Computed values

We ran DD-r²SCAN on Cl on N's site in wurtzite AlN (P63mc) (in its lowest form at each charge) (remark: not checked against measurements) and found that its V_rel (q = +1, EF = VBM) is 13.7 Å^3, its relaxation volume at charge +1, Fermi level at the bottom of the conduction band is 20.7 Å^3, its biaxial strain coefficient of the formation energy ((001) plane, tensile strain positive) in charge state +1, Fermi energy at the valence-band maximum is -165 meV/%, its strain sensitivity of the defect formation energy under [100] uniaxial tensile stress, signed minimum over orientations (q = +1, Fermi level at VBM) is -66 meV/% and its strain coefficient of the formation energy (tension positive) for uniaxial loading along [100] with free lateral relaxation, most positive over orientations, charge +1, Fermi level at EV is -44 meV/%. We ran transition-state theory with Eckart tunneling on PW6B95-D3(BJ)//ωB97X-D3(BJ) on the gas-phase ligand exchange MoO2(acac)2 + AlH3 → MoH(O)2(acac) + AlH2(acac) (acac: acetylacetonate) (remark: not checked against measurements; in ωB97M-V at 300 °C it's limited by collisions, so only an upper bound; overstated, as the saddle lies below the reactants; a second search found a slower path, over a saddle) and found that its log10 of the high-pressure-limit rate constant (cm³ molecule⁻¹ s⁻¹) at 100 °C is -9.4, its log10 of the high-pressure-limit rate constant (cm³ molecule⁻¹ s⁻¹) at 200 °C is -9.3, its log10 of the high-pressure-limit rate constant (cm³ molecule⁻¹ s⁻¹) at 300 °C is -9.3 and its log10 of the high-pressure-limit rate constant (cm³ molecule⁻¹ s⁻¹) at 400 °C is -9.6. We ran r²SCAN + Boltzmann transport with a constant relaxation time on tetragonal Pd5InSe (P4/mmm, tetragonal) (r2SCAN structure) (remark: this method missed its lab check on Hall coefficients for a constant mean free path) and found that its ordinary Hall coefficient R0 at 295 K in a weak field parallel to a (negative for electron-like carriers) is -0.835 ×10⁻¹⁰ m³/C, its 295 K low-field ordinary Hall coefficient (B along c, electrons negative, holes positive) is -2.46 ×10⁻¹⁰ m³/C and its orientationally averaged weak-field ordinary Hall coefficient at 295 K is -1.38 ×10⁻¹⁰ m³/C. We ran a collision-limit estimate on ωB97M(2)//PBE0-D3(BJ) on the gas-phase reaction AlCl2(OMe) → AlCl(OMe) + Cl (remark: not checked against measurements) and found that its log10 of an upper bound on the high-pressure rate constant in s⁻¹ at 200 °C is -36.6, its log10 of an upper bound on the high-pressure rate constant in s⁻¹ at 300 °C is -27.3 and its log10 of an upper bound on the high-pressure rate constant in s⁻¹ at 400 °C is -20.7. When the electron-induced dipolar dissociation of gaseous RuH2F2 into F⁻ and rearranged RuH2F⁺ is calculated with ωB97M-V//ωB97X-D3(BJ) (remark: not checked against measurements), the 0 K thermochemical threshold energy is 9.73 eV. When adsorbed O2 on Ru(0001) with preadsorbed O at 11.8 atoms/nm² (1.02 nm² cell) is calculated with RPBE//rev-vdW-DF2 (remark: the same calculation in rev-vdW-DF2 missed its lab check on clean surfaces), the E_ads (negative if bound) is -0.19 eV. When V_C-mediated N_C diffusion in zinc-blende silicon carbide (path: the lowest for long-range travel, charge +1) is calculated with r2SCAN (remark: a rival form or path lies close; not checked against measurements), the lowest eigenvalue of the saddle-point elastic dipole tensor relative to the orientation-averaged ground state (positive for lattice expansion) is -11.5 eV, the intermediate principal value of the saddle-point elastic dipole tensor relative to the orientation-averaged ground state (positive = expansive) is -6.6 eV and the largest eigenvalue of ΔPij = Pij(saddle) − ⟨Pij(ground state)⟩ averaged over orientations (positive for lattice expansion) is 24.9 eV. When an O atom (bonded to 1 Ga and 3 Zn at 1.83 to 2.00 Å) in amorphous 1:1:2 indium-gallium-zinc oxide (defect-free, quenched sample 3) is calculated with HSE06 on r²SCAN geometries (remark: such values missed their lab check; a learned potential made the glass), the C_Q(¹⁷O) is 3.36 MHz. When interstitial O in amorphous In-Ga-Zn oxide (In:Ga:Zn = 5:1:6) (at a site where it rests at charge 0 as a peroxide ion, with O bonded to In at 2.24 Å, In at 2.31 Å, Zn at 2.42 Å, and O bonded to In at 2.20 Å, In at 2.31 Å, In at 2.35 Å) is calculated with HSE06 (remark: a learned potential made the glass; not checked against measurements, and a related check on crystals missed; one site in one model), the (0/2−) CTL above the VBM is 1.57 eV. We ran PBE0-D3(BJ)//ωB97X-D3(BJ) on the gas-phase dissociation Al(EtCp) → Al + EtCp (remark: not checked against measurements) and found that its bond dissociation energy (BDE) at 0 K is 3.88 eV. When the reaction O-H* + MoF6 → O-MoF5* + HF on SiOCH model surface of methylated a-SiO2 (2.8 Si-CH3/nm², 1.4 OH/nm²) (1.45 nm² cell) is calculated with r²SCAN+rVV10 (remark: one patch of a glass that a learned potential made; the slab may have a lower form), the H–F separation at the saddle point for the bond that forms is 1.08 angstrom, the Mo–O separation at the saddle point for the bond that forms is 2.04 angstrom, the O–H separation at the saddle point for the bond that breaks is 1.26 angstrom, the Mo–F separation at the saddle point for the bond that breaks is 2.20 angstrom, the lower bound for the imaginary normal-mode frequency of the first-order saddle point is 354 1/cm and the ΔZPE‡ relative to the separated reactants is -0.03 eV. When the reaction Si-O + NH3 → Si-NH2 + H-O of one molecule with one Si-O bond in amorphous Si40O70 (SiOₓ, x = 1.75) (at one 1.63 Å bond picked as typical, with the attacked Si bonded to 3 O and 1 Si, and the leaving O to 2 Si at an angle of 147° to the bond) is calculated with r²SCAN on r²SCAN+rVV10 geometries (remark: not checked against measurements; the glass is a bond-switching model; other bonds change too), the pre-reaction complex (PRC) formation energy from the free gas molecule and the empty glass host is 0.16 eV.